Q: What does r2SCAN+rVV10 give for A15 IrTi3?
A: The cohesive energy is 6.19 eV per atom.

Task: estimate the r2SCAN+rVV10 result for barringerite (Fe2P).
Answer: cohesive energy 4.80 eV per atom

Q: What does r²SCAN give for Sr2SnSe5 (space group P21212)?
A: The cohesive energy is 3.81 eV per atom.

Task: estimate the r²SCAN result for tetragonal AuCsI3 perovskite (space group I4/mmm).
Answer: cohesive energy 2.42 eV per atom

Task: estimate the r²SCAN result for double perovskite WMgBa2O6.
Answer: cohesive energy 6.08 eV per atom

Q: What does r²SCAN give for Cs2HgSe2 (space group Pbam)?
A: The cohesive energy is 2.43 eV per atom.

Task: estimate the r²SCAN result for Ce3Al intermetallic (space group P6_3/mmc).
Answer: cohesive energy 4.09 eV per atom

Q: What does r2SCAN+rVV10 give for La2ZrS5 (space group Pnma)?
A: The cohesive energy is 6.06 eV per atom.